Simulation summary

With PBEsol, we obtain for AlIn₅P₆ (space group P1, No. 1) a lattice constant a of 4.105 Å, a lattice constant b of 7.103 Å and a lattice constant c of 10.85 Å.